According to DFT (r2SCAN), the C vacancy at the Si core of the 30° Shockley partial in silicon carbide (SiC) in F-43m (Burgers vector 1/6⟨112⟩, line along ⟨110⟩, glide plane (111), core structure: glide set, with its core atoms paired along the line, one defect per 12.3 Å of line) (remark: this method missed its lab check in Si) has a binding energy to the dislocation (positive = attractive) for a mid-gap Fermi level, charge state +1 at the core and +2 in the bulk of 1.23 eV, a binding energy to the dislocation in charge state +2 (positive = attractive) of 1.00 eV, a binding energy to the dislocation in charge state +1 (positive = attractive) of 1.68 eV and a binding energy to the dislocation in charge state 0 (positive = attractive) of 2.32 eV.
At the DFT (r2SCAN) level, Ir on Si's site at the Lomer edge dislocation in Si in Fd-3m (Burgers vector 1/2⟨110⟩, line along ⟨110⟩, glide plane (001), core structure: 5/7 ring, one defect per 15.4 Å of line) (remark: this method missed its lab check; may be much too strong, as the cell's other dislocations add to the shear; the crystal between the cell's cores is strongly sheared) shows a segregation energy to the dislocation with E_F at VBM + 0.21 eV, sign chosen so that positive means attraction of 0.37 eV and a segregation energy to the dislocation with E_F at VBM + 0.54 eV, sign chosen so that positive means attraction of 0.93 eV.
At the RPBE on PBEsol geometries level, Hf on W's site at the ⟨100⟩ edge dislocation in tungsten (W) in Im-3m (dislocation with b = ⟨100⟩ lying along ⟨011⟩ in the (011) slip plane, defect–image distance 8.9 Å along the line) (remark: the same calculation in r2SCAN missed its lab check) shows a defect–dislocation binding energy, positive for attraction of 1.14 eV.
According to DFT (r2SCAN), Si on C's site at the Lomer edge dislocation in carbon (C) in Fd-3m (Burgers vector 1/2⟨110⟩, line along ⟨110⟩, glide plane (001), core structure: 5/7 ring, one defect per 10.1 Å of line) (remark: this method missed its lab check in Si; the crystal between the cell's cores is strongly sheared) has a binding energy to the dislocation in charge state 0 (positive = attractive) of 4.44 eV.
According to dielectric-dependent r²SCAN hybrid on r²SCAN geometries, N on O's site at the threading mixed (a+c) dislocation in zinc(II) oxide (ZnO) in P63mc (b = 1/3⟨11-23⟩, line direction [0001], slip plane (1-100), lowest-energy core found, one defect every 10.4 Å along the line) (remark: the same calculation in r2SCAN missed its lab check in Si; the core shifts or is rebuilt, so it depends on the defects' spacing; may not be converged with the cell's size) has a binding energy to the dislocation (positive = attractive) for a mid-gap Fermi level, charge state +2 at the core and 0 in the bulk of 0.82 eV.
According to DFT (r2SCAN), interstitial Zn at the Al core of the 90° Shockley partial in aluminum arsenide (AlAs) in F-43m (Burgers vector 1/6⟨112⟩, line along ⟨110⟩, glide plane (111), core structure: glide set, with the double-period reconstruction, one defect per 16.1 Å of line) (remark: this method missed its lab check in Si; includes the potential of a charged line, which depends on the cell) has a segregation energy to the dislocation with E_F at VBM + 0.78 eV, sign chosen so that positive means attraction of 1.67 eV and a segregation energy to the dislocation with E_F at VBM + 1.29 eV, sign chosen so that positive means attraction of 1.21 eV.
According to dielectric-dependent r²SCAN hybrid on r²SCAN geometries, Fe on Ga's site at the Ga core of the perfect 60° dislocation in GaAs in F-43m (Burgers vector 1/2⟨110⟩, line along ⟨110⟩, glide plane (111), core structure: glide set, with a 5/7 ring and a single period, one defect per 16.0 Å of line) (remark: the same calculation in r2SCAN missed its lab check in Si; includes the potential of a charged line, which depends on the cell) has a binding energy to the dislocation in charge state -1 (positive = attractive) of 0.49 eV.
According to DFT (PBEsol), Ru on Nb's site at the 1/2⟨111⟩ screw dislocation in Nb in Im-3m (Burgers vector 1/2⟨111⟩, line along ⟨111⟩, one defect per 8.5 Å of line) (remark: the same calculation in r2SCAN missed its lab check in other metals; only the best place tried, as it's hardly bound or is repelled) has a defect–dislocation binding energy, positive for attraction of -0.06 eV.
According to r²SCAN on PBEsol geometries, interstitial F at the prismatic ⟨a⟩ edge dislocation in Zr in P63/mmc (Burgers vector 1/3⟨11-20⟩, line along [0001], glide plane (1-100), one defect per 10.2 Å of line) (remark: this method missed its lab check in other metals) has a defect–dislocation binding energy, positive for attraction of 0.15 eV.
According to dielectric-dependent r²SCAN hybrid on r²SCAN geometries, Cd on Al's site at the P core of the 30° Shockley partial in aluminium phosphide (AlP) in F-43m (Burgers vector 1/6⟨112⟩, line along ⟨110⟩, glide plane (111), core structure: glide set, with its core atoms paired along the line, one defect per 15.5 Å of line) (remark: the same calculation in r2SCAN missed its lab check in Si; includes the potential of a charged line, which depends on the cell) has a binding energy to the dislocation in charge state -1 (positive = attractive) of 0.65 eV.
At the HSE06 on r²SCAN geometries level, the Sb vacancy at the Sb core of the 30° Shockley partial in aluminum antimonide (AlSb) in F-43m (Burgers vector 1/6⟨112⟩, line along ⟨110⟩, glide plane (111), core structure: glide set, with its core atoms paired along the line, one defect per 17.5 Å of line) (remark: the same calculation in r2SCAN missed its lab check in Si; includes the potential of a charged line, which depends on the cell) shows a segregation energy to the dislocation with E_F at VBM + 0.14 eV, sign chosen so that positive means attraction of 1.16 eV and a segregation energy to the dislocation with E_F at VBM + 1.01 eV, sign chosen so that positive means attraction of 1.78 eV.
According to HSE06 on r²SCAN geometries, interstitial Be at the As core of the 30° Shockley partial in boron arsenide (BAs) in F-43m (Burgers vector 1/6⟨112⟩, line along ⟨110⟩, glide plane (111), core structure: glide set, with its core atoms paired along the line, one defect per 13.5 Å of line) (remark: the same calculation in r2SCAN missed its lab check in Si) has a binding energy to the dislocation (positive = attractive) for a mid-gap Fermi level, charge state 0 at the core and +2 in the bulk of 2.20 eV and a binding energy to the dislocation in charge state 0 (positive = attractive) of 3.25 eV.